Calculated properties

Compound & Space group & Case & experiment & Functional & Remark & Highest phonon wavenumber at q = 0 (without LO–TO splitting) [cm^-1] \\
\hline
GeH$_3$Cl & Cmc2$_1$ & external pressure of 6 GPa & - & HSE06+D3 & without LO-TO splitting & 2309 \\
ordered Cs$_{0.5}$K$_{0.5}$InPb & P4mm & [100], [001] shear strain component = +3.38% & - & DFT-HSE06 & without LO-TO splitting & 126 \\
ZnCaBr$_2$ & R$\bar{3}$m & in the CaHgBr$_2$ lattice & - & DFT-PBEsol & without LO-TO splitting & 233 \\
GaCu$_2$Sc & P4/mmm & - & - & DFT-HSE06 & without LO-TO splitting & 229 \\
MgCa$_2$S$_3$ & P$\bar{3}$m1 & - & - & DFT-PBEsol & without LO-TO splitting & 342 \\
hcp Ar & P63/mmc & at 8 GPa & - & rVV10 & without LO-TO splitting & 214 \\
alpha-SnS & Pnma & - & - & DFT-r2SCAN & without LO-TO splitting & 294 \\
Cd$_3$N$_2$ & C2/m & in the Ca$_3$N$_2$ lattice & - & DFT-PBEsol & without LO-TO splitting & 502 \\
PbSnS2 & P4/nmm & - & - & DFT-PBEsol & without LO-TO splitting & 208 \\
Ga$_2$CuAuO$_4$ & P$\bar{6}$m2 & external pressure of 4 GPa & - & DFT-r2SCAN & without LO-TO splitting & 764 \\
rutile SnO$_2$ & - & +2% equibiaxial strain in (100) & unstrained SnO2 (rutile, P42/mnm): highest zone-centre phonon 777 cm⁻¹ (single crystal, B2g mode) & DFT-PBEsol & without LO-TO splitting & 717 \\
Ta$_2$SrBa$_3$O$_9$ & P$\bar{3}$m1 & +1.2% equibiaxial strain in (10$\bar{1}$0) & - & DFT-r2SCAN & without LO-TO splitting & 829 \\